Q: What does WC give for the PbCdNa2(1 1 0) surface (F-43m) (8.0 Å thick layer)?
A: The vacuum work function is 2.55 eV.

Q: What does PBEsol give for the rutile osmium dioxide(0 0 1) surface (9.6 Å thick layer)?
A: The vacuum work function is 4.16 eV.

Q: What does PBE give for the ordered W0.5Mo0.5(0 1 0) surface (Cmmm) (9.0 Å thick layer)?
A: The vacuum work function is 4.72 eV.

Task: estimate the LDA result for the Al3Pt2(10-10) surface (P-3m1) (10.9 Å thick layer).
Answer: vacuum work function 4.65 eV